Simulation summary

ordered In0.25Al0.75As (P-43m), oxygen interstitial, ordered alloy
functional: hybrid DFT (HSE06)
distance from the O atom to its nearest neighbour, Al (charge 0): 1.70 Å
distance from the O atom to its nearest neighbour, Al (charge -2): 1.86 Å